First-principles data

DD-RSH-CAM run on CaHOAt (space group C2/m) finished: calculated largest spacing between adjacent energy levels near the Fermi level = 4.426 eV, calculated energy separation between the highest filled and lowest empty states = 4.426 eV
r2SCAN meta-GGA run on Fe5MnPd2 (space group #65) finished: length of lattice vector a = 8.330 Å, b = 8.446 Å, cell parameter along the c axis = 3.003 Å
PET-MAD-S 1.6 (machine-learned potential) run on AgCl3Sn (space group #148) finished: E_form = -0.9 eV/atom
HSE06 hybrid DFT run on CdCs3H5 (space group #140), neutral point defect V_H (6-fold site), pure-element reservoirs, 36-atom supercell finished: energy of formation = 0.9 eV
DFT (PBEsol) run on BFe2Rh6 (space group #225), (111) facet, 17.9 Å thick finished: surface energy = 2.3 J/m2
HSE06 hybrid DFT run on NiCu8 (space group I4/mmm), (001) surface, 5.3 Å film (remark: doubtful: it includes the strain energy of another functional's geometry) finished: surface energy = 1.5 J/m2
DFT (PBEsol) run on CoFe6Pd5 (space group #71), (001) facet, 16.8 Å thick finished: net magnetic moment μ = 1.7 μB per atom
DFT (PBEsol) run on MgPt2AlGa (space group Fmm2) finished: volume per atom = 17 A^3/atom
MS1 run on InMg5Zn2 (space group #69), neutral point defect V_Mg (4-fold site), periodic cell with 32 atoms finished: density of states N(E) averaged over approximately E_F ± 0.4 eV = 0.375 states/eV per atom
optPBE-vdW run on Ag8Sb (space group #139), (100) facet, 8.7 Å thick (remark: doubtful: it includes the strain energy of another functional's geometry) finished: surface energy = 0.9 J/m2
r2SCAN+D3(BJ) run on W3Mo2S10 (space group Cm) finished: average spacing between neighboring layers = 6.174 Å
HSE06 hybrid DFT run on As4Ga4InSb (space group #44), (010) facet, 8.3 Å thick finished: surface energy = 0.6 J/m2
mBEEF run on CrS7Sb3Se (space group #160) finished: net magnetic moment μ = 0.2 μB per atom
DFT (PBEsol) run on CuNb2Se6, point defect S_Se (site 2 of 3) in a sheet, 1 of 18 replaced finished: density of states N(E) averaged over approximately E_F ± 0.4 eV = 0.352 states/eV per atom
DFT (PBEsol) run on MgNSc3 (space group #1), point defect S_N (site 2 of 2), 1 of 6 replaced finished: ΔE_sub = 0.6 eV
DFT-LDA run on Mg3YZn3 (space group P63/m), neutral Mg-on-Y antisite, 28-atom cell finished: density of states N(E) averaged over approximately E_F ± 0.4 eV = 0.403 states/eV per atom